First-principles data

| Crystal | Space group | Case | experiment | Method | Remark | Formation energy [eV] |
|---|---|---|---|---|---|---|
| TeSe | P2 | neutral Cu interstitial, 24-atom cell, Se-rich | - | rVV10 | - | 0.72 |
| NaBH8O7 | P-1 | neutral O vacancy (site 5 of 7), 34-atom cell, from the pure elements | - | MACE-MPA-0+D3(BJ) (machine-learned potential) | - | 3.95 |
| α-Ti | - | neutral titanium vacancy (VTi), supercell size: 36 atoms, reference: pure elements | Ti (P63/mmc): vacancy formation energy 1.27 eV | MEAM (force field) | - | 1.49 |
| ordered Zr₀.₅Hf₀.₅O₂ | P-4m2, #115 | neutral zirconium vacancy defect (VZr), +1% biaxial (001) strain, 24-atom supercell, elemental reference states | - | PBEsol | - | 16.47 |
| moissanite-6H (SiC) | - | neutral carbon vacancy defect (VC) (site 3 of 3), 48-atom supercell, C-rich conditions | - | LDA | doubtful: it includes the strain energy of another functional's geometry | 4.02 |
| ordered Hf₀.₅Zr₀.₅N | P-6m2, #187 | neutral oxygen in an interstitial position (Oᵢ), supercell size: 36 atoms, reference: pure elements | - | PBEsol | - | -0.71 |
| PtNi₃Si₄ | Pm, #6 | neutral platinum antisite on the nickel site (PtNi) (site 3 of 3), supercell size: 32 atoms, reference: pure elements | - | r²SCAN | doubtful: it includes the strain energy of another functional's geometry | -0.17 |
| gamma-CuI | F-43m | neutral F interstitial, 32-atom cell, Cu-rich | - | LDA | - | -2.52 |
| WMoSSe₃ | P3m1, #156 | neutral molybdenum interstitial (Moᵢ), supercell size: 24 atoms, reference: pure elements | - | MACE-MPA-0 (machine-learned potential) | doubtful: it includes the strain energy of another functional's geometry | 4.13 |
| ordered Sn₀.₂Si₀.₈C | Cm, #8 | neutral silicon vacancy defect (VSi) (site 3 of 4), supercell size: 30 atoms, reference: pure elements | - | r²SCAN | doubtful: it includes the strain energy of another functional's geometry | 7.67 |
| ordered AlAs₀.₅Sb₀.₅ | R3m, #160 | neutral aluminum antisite on the antimony site (AlSb), supercell size: 28 atoms, reference: pure elements | - | PBEsol+D3 | doubtful: it includes the strain energy of another functional's geometry | 2.52 |
| NiGa2S4 | - | neutral Ga vacancy in a sheet, 28-atom cell, from the pure elements | - | r²SCAN | - | 4.09 |
| Ge3Si7 | Cm | neutral Ge-on-Si antisite (site 4 of 7), 30-atom cell, Si-rich | - | PET-MAD-S 1.6 (machine-learned potential) | - | 0.00 |
| L12 ScIn₃ | - | neutral indium antisite on the scandium site (InSc), 32-atom supercell, Sc-rich conditions | - | PBEsol | - | 2.87 |
| PbAl₂SnO₆ | R3, #146 | neutral tin vacancy defect (VSn), supercell size: 40 atoms, reference: pure elements | - | PBE | - | 4.72 |
| Hg₆Se₅Te | P3m1, #156 | neutral mercury vacancy defect (VHg) (site 5 of 6), supercell size: 36 atoms, reference: pure elements | - | r2SCAN+D3(BJ)-ATM | doubtful: it includes the strain energy of another functional's geometry | 2.28 |
| Hf3ZrN4 | I4/mmm | neutral N vacancy (next to 4 Hf and 2 Zr), 32-atom cell, from the pure elements | - | SevenNet-l3i5 (machine-learned potential) | - | 3.11 |
| Zr₂V₂GeSi | P4mm, #99 | neutral germanium antisite on the zirconium site (Ge_Zr) (5-fold site), supercell size: 24 atoms, reference: pure elements | - | PBEsol | - | 3.41 |
| Mo2S3Se | Pm | neutral Mo vacancy (next to 4 S and 2 Se), 36-atom cell, from the pure elements | - | rVV10 | - | 5.93 |
| Ge2SiC | P-4m2 | neutral Si-on-C antisite, 32-atom cell, from the pure elements | - | WC | doubtful: it includes the strain energy of another functional's geometry | -1.63 |
| Zr₂AlN MAX phase | - | neutral aluminum vacancy defect (VAl), supercell size: 32 atoms, reference: pure elements | - | MACE-MPA-0 (machine-learned potential) | - | 2.21 |
| CdZn₂S₃ | P3m1, #156 | neutral zinc vacancy defect (VZn) (site 1 of 4), supercell size: 36 atoms, reference: pure elements | - | optB88-vdW | doubtful: it includes the strain energy of another functional's geometry | 4.14 |
| Li | Im-3m | neutral Li vacancy, 54-atom cell, from the pure elements | Li (Im-3m): vacancy formation energy 0.48 eV (high end of differing experimental values) | PET-OMat-S (machine-learned potential) | - | 0.48 |
| Ru3CoNi2Al6 | P-3m1 | neutral Ru vacancy (site 2 of 2), 36-atom cell, from the pure elements | - | MACE-MPA-0 (machine-learned potential) | - | 1.17 |
| ordered Ga₀.₅Al₁.₅O₃ | R3, #146 | neutral aluminum vacancy defect (VAl) (site 3 of 3), supercell size: 70 atoms, reference: pure elements | - | PET-OMat-S+D3(BJ) (machine-learned potential) | - | 12.05 |
| cubic perovskite SrTaO₃ | Pm-3m, #221 | neutral strontium antisite on the tantalum site (SrTa), supercell size: 40 atoms, reference: pure elements | - | rev-vdW-DF2 | doubtful: it includes the strain energy of another functional's geometry | 2.05 |
| Na₂AuAs | Cmcm, #63 | neutral gold vacancy defect (VAu), supercell size: 32 atoms, reference: pure elements | - | AM05 | doubtful: it includes the strain energy of another functional's geometry | 1.35 |
| GdInN2 | R-3m | neutral N vacancy, 28-atom cell, from the pure elements | - | PBE | - | 2.30 |
| Ta2Br5Cl3 | Cm | neutral Li interstitial, 30-atom cell, from the pure elements | - | MACE-MPA-0+D3(BJ) (machine-learned potential) | - | -2.04 |
| CaIrO3 | Cmcm | neutral B interstitial, 30-atom cell, from the pure elements | - | LDA | doubtful: it includes the strain energy of another functional's geometry | -1.16 |
| Ta₄ZnSiC₂ | P-6m2, #187 | neutral tantalum interstitial (Taᵢ), supercell size: 32 atoms, reference: pure elements | - | PBEsol | - | 0.64 |
| Mo₂CB | R-3m, #166 | neutral boron interstitial (Bᵢ), supercell size: 28 atoms, reference: pure elements | - | r²SCAN | doubtful: it includes the strain energy of another functional's geometry | 1.00 |